Computed values

We ran HSE06-D3(BJ)//r²SCAN+rVV10 on the reaction HfCl4 → HfCl3* + Cl* (dissociative adsorption) on bare (010) surface of β-Ga2O3 (1.37 nm² slab cell) (remark: not checked against measurements) and found that its reactant adsorption energy (negative if bound) is -4.04 eV, its energy of the product relative to the separated reactants is -4.25 eV and its energy change from the separated reactants to the product, at the best site located is -4.80 eV.